Calculated properties

| compound | system | method | remark | result |
|---|---|---|---|---|
| HF2⁻ attack on a Ge(OH)F2-OGe(OH)3 cluster representing GeO2 with Ge–O bond rupture in aqueous medium | associative attack at 1 molar etchant, with 3 more water molecules included explicitly | r2SCAN-D4/SMD//B3LYP-D4 | this method missed its lab check; no saddle was found, so a constrained structure stands in for it | activation free energy from the separated reactants to the first transition state (Ge–O bond formation) at 25 °C -2.1 kJ/mol |
| Si(OH)2F–OSi(OH)3 + H2O (aqueous Si–O cleavage assisted by HF, SiO2 cluster model) | associative attack at 1 molar etchant, with 3 more water molecules included explicitly | ωB97M-V/C-PCM//B3LYP-D4 | this method missed its lab check | free energy of TS1 (Si–O formation with H transfer) relative to the isolated reactants at 25 °C 73.3 kJ/mol; Gibbs energy change from the separated reactants to the first intermediate (adduct) at 25 °C 48.3 kJ/mol; G_rel of the 2nd TS (H transfer, 25 °C, reference: reactants at infinite separation) 63.1 kJ/mol; free energy of intermediate 2 (an adduct) with respect to the isolated reactants at 25 °C 57.0 kJ/mol; relative Gibbs energy of TS3 (Si-O scission, 25 °C, separated reactants = 0) 62.8 kJ/mol |
| aqueous HF/H3O⁺ cleavage of the Ge–Ge bond in Ge(GeH3)2(OH)–GeH3, a cluster model for germanium | with 3 extra water molecules treated explicitly, 1 mol L⁻¹ preassembled etchant, via an associative pathway | r2SCAN-D4/SMD//B3LYP-D4 | this method missed its lab check; a structure keeps a stray imaginary mode | free energy of TS1 (Ge–F formation with H transfer) relative to the isolated reactants at 25 °C 23.2 kJ/mol |
| the aqueous cleavage of the Si-C bond of SiF3-C2H5 (a cluster model of a low-k film, as made or after a plasma) by acid hydrolysis with H3O⁺ | 3 further explicit waters, etchant at 1 mol/L, associative path | ωB97M-V/C-PCM//B3LYP-D4 | this method missed its lab check; in ωB97M-V/SMD it lies below a neighboring minimum, so is no barrier from that side; probably too high, as the hydronium must stay beside the bond | activation free energy from the separated reactants to the first transition state (Si–O bond formation) at 25 °C 81.8 kJ/mol |
| the aqueous cleavage of the Si-H bond of Si(SiH3)F2-H (a cluster model of silicon) by OH⁻ with N(CH3)4⁺ | 3 further explicit waters, etchant at 1 mol/L, its parts already together, associative path | r2SCAN-D4/SMD//B3LYP-D4 | this method missed its lab check; no saddle was found, so a constrained structure stands in for it | free energy of TS1 (Si–O formation with H transfer) relative to the isolated reactants at 25 °C 28.7 kJ/mol |
| the aqueous cleavage of the Si-N bond of Si(OH)3-NHSi(OH)3 (a cluster model of silicon nitride) by HF with H3PO4 | 3 further explicit waters, etchant at 1 mol/L, its parts already together, associative path | ωB97M-V/SMD//B3LYP-D4 | this method missed its lab check; in ωB97M-V/SMD it lies below a neighboring minimum, so is no barrier from that side | ΔG(separated reactants → TS1) for Si-F formation with 2 H transfers at 25 °C 27.5 kJ/mol |
| wet-etch step in which aqueous F⁻ breaks the Ge-Si bond of the SiGe cluster model GeH2(SiH3)-SiH3 | 1 M etchant, +6 explicit H2O, direct reaction, no adduct formed | LC-ωPBE-D3(BJ)/SMD//B3LYP-D4 | this method missed its lab check; no saddle was found, so a constrained structure stands in for it | free energy ΔG at 25 °C of the first activated complex, in which Ge-F forms as Ge-Si breaks, taking the separated reactants as zero 174.9 kJ/mol; ΔG‡(TS2) with respect to the separated reactants for Ge–O bond formation at 25 °C 177.8 kJ/mol |
| the aqueous oxidation of the Si-Si bond of Si(SiH3)F2-SiH3 (a cluster model of silicon) by H2O2 | 2 further explicit waters, etchant at 1 mol/L, multistep oxidation | r2SCAN-D4/SMD//B3LYP-D4 | this method missed its lab check; in ωB97M-V/SMD it lies below a neighboring minimum, so is no barrier from that side | free energy of TS1 (Si–O formation with H transfer) relative to the isolated reactants at 25 °C 26.3 kJ/mol |